formula; symmetry; system; method; density of states N(E) averaged over approximately EF ± 0.4 eV [states/eV per atom]
AuNb2Ta3; P4/mmm; neutral vacancy on the Au sublattice (V_Au), 24-atom cell; r²SCAN; 0.949